DFT results

1. (0001)-oriented beta-zirconium chloronitride surface: HSE06, with the vacuum from r²SCAN+rVV10 HSE06 depth of the valence band maximum below the vacuum level 7.26 eV, EA (HSE06, most stable surface) 4.52 eV
2. (101)-oriented tetragonal NdNi2Sb2 surface in P4/nmm, tetragonal: RPBE DFT (RPBE) adsorption energy for O* -1.59 eV
3. tetragonal TbPdSb2 in P4/nmm, tetragonal: r²SCAN (remark: 4f moments left out) total magnetic moment per atom 0.0 μ_B/atom
4. tetragonal CaMg2Al20 in P4/nmm, tetragonal, compare: mixture: RPBE RPBE band gap 0.00 eV